formula, symmetry, functional, average QTAIM charge of Ag [e], average QTAIM charge of Au [e], average QTAIM charge of Zn [e]
AgAu5Zn8, I-4, r2SCAN, -0.09, -0.73, 0.47